Simulation summary

antimony diffusion along the Σ5 (310)[001] symmetric tilt grain boundary in fcc copper was studied in RPBE (remark: the same calculation in r2SCAN missed its lab check), where its ΔE_seg (reference: most stable solute site in bulk Cu, negative = segregation favored) equals -0.83 eV. Mn diffusion along the coincidence interface of Cu(111) with β-Si3N4(0001) (9:1 supercell match, relative rotation 0°, with the strain (-0.3% and -0.3%) applied to Si₃N₄) was studied in r²SCAN (remark: this method missed its lab check; an idealized interface), where its ΔE_seg (reference: most stable solute site in bulk Cu, negative = segregation favored) equals -0.42 eV.